DFT results

Q: What does r2SCAN meta-GGA give for TaWMo (Cmmm)?
A: The mass density is 15.50 g/cc, the nearest-neighbor distance averaged over all atoms is 2.749 Å, the unit-cell parameter a is 4.551 Å, the unit-cell parameter b is 13.54 Å, the unit cell dimension c is 3.204 Å and the mean nearest-neighbour (NN) distance of tungsten for a coordination number of 8 is 2.777 Å.

Task: estimate the GGA-PBE result for a substitutional tantalum impurity at the titanium site (site 2 of 2) in Ti2Si3C5 (P3m1) (on 1 of 6 sublattice sites).
Answer: net magnetic moment of the simulation cell (spin only) 1 μ_B and largest local magnetic moment (spin contribution) 0.127 μ_B

Q: What does DFT-LDA give for a 2D form of As2Se3 (P21/c) (3-layer-thick film)?
A: The CBM depth below vacuum is 4.33 eV.

Q: What does AM05 give for Cd4Se2STe (Pm) (remark: doubtful)?
A: The hole eff. mass (directional harmonic avg.) is 0.167 m0.

Q: What does GGA-PBE give for a 2D form of HfSSe (P3m1) (2-layer-thick film)?
A: The IP is 5.70 eV.

Task: estimate the GGA-PBE result for a neutral vacant oxygen site (site 3 of 4) in MgZn5O6 (R3) (24-atom cell, μ_i = μ_i(pure element)).
Answer: ΔE_f 3.76 eV

Q: What does PET-OMat-S (machine-learned potential) give for Ge2BiSbS5 (Cm)?
A: The max. Γ phonon freq. (computed cell) is 280.5 1/cm.

Q: What does r2SCAN+D3(BJ) give for the (001) surface of rock-salt NaF (Fm-3m) (4.5 Å film)?
A: The CBM depth below vacuum is 0.61 eV.

Task: estimate the PET-MAD-S 1.6+D3(BJ) (machine-learned potential) result for a 2D form of Sn4Se5S3 (Cm) (3-layer-thick film).
Answer: energy of cleavage 0.31 J/m²

Task: estimate the HSE06@PBE result for MgHgZnS3 (11-20) (P3m1) (d_slab = 7.9 Å).
Answer: computed smallest valence-to-conduction band gap at the same k-point 2.849 eV

Task: estimate the MACE-MPA-0 (machine-learned potential) result for Al4As3P (P-43m).
Answer: volume 22.6 Å^3/atom

Task: estimate the HSE06 hybrid DFT result for a sheet of Sn2GeSe6 (R-3) (3 layers).
Answer: computed band gap 0.97 eV